Computed values

CuH* on Cu(111)
functional: optB88-vdW//rev-vdW-DF2
remark: the same calculation in rev-vdW-DF2 missed its lab check
formation energy using bulk copper and the gas-phase H2 molecule as references: 0.86 eV